Compound & Symmetry & Functional & Result \\
\hline
La$_{2}$Fe$_{6}$Co$_{6}$P$_{7}$ & P$\bar{6}$ & r²SCAN & closest Co–P contact distance 2.14 Å; closest Fe–P contact distance 2.23 Å; closest La–P contact distance 2.92 Å \\
Rb2Ba(CO3)2 & R-3m & r2SCAN + spin-orbit coupling & spin splitting of the valence band 0.00 meV; spin-splitting coefficient α$_{VB}$ 0.00 eV Å; SOC-induced conduction-band spin splitting 0.00 meV; spin-splitting strength α in the conduction band 0.00 eV Å \\